First-principles data

crystal; system; theory; remark; result
otherwise clean Si(001)-2×1 at ε∥ = +3.0%; "reaction SiH2* → SiH* + H* (decomposition of an adsorbed fragment; the group's H moves to a surface Si atom that is two bonds from its site) bridging the two atoms of one dimer (Si and Si), 2.51 nm² supercell"; r2SCAN+rVV10; "a bare dimer is flat rather than buckled in some state; on this stretched face a flat dimer may be lower"; "transition-state interatomic distance of the H–Si bond made in the reaction 1.68 Å; d(Si–H) at the TS (bond cleaved) 2.08 Å; lower bound on ν_imag at the transition state 821 cm-1"
otherwise clean Si0.5Ge0.5(001)-(2×1) coherently strained to Si (−2.0% strain); "reaction GeH2* → GeH* + H* (decomposition of an adsorbed fragment; the group's H moves to a surface Si atom that is two bonds from its site) bridging the two atoms of one dimer (Si and Si), 2.36 nm² supercell"; r2SCAN+rVV10; one random arrangement of the alloy; "transition-state interatomic distance of the H–Si bond made in the reaction 1.70 Å; d(Ge–H) at the TS (bond cleaved) 1.93 Å; lower bound on ν_imag at the transition state 527 cm-1"
4H-polytype SiC, (000-1) surface with bilayer steps, remaining dangling bonds terminated by H; "reaction SiH3* → SiH2* + H* (decomposition of an adsorbed fragment; the group's H moves to a surface Si atom that is two bonds from its site) at two neighbouring atoms of a step's edge (Si-SiH3 and bare Si), 2.62 nm² supercell"; r2SCAN+rVV10; -; "transition-state interatomic distance of the H–Si bond made in the reaction 1.84 Å; d(Si–H) at the TS (bond cleaved) 1.76 Å; lower bound on ν_imag at the transition state 1027 cm-1"